First-principles data

PET-OMAD-S (machine-learned potential) run on V3CB2 (Amm2) finished: bulk modulus = 245 GPa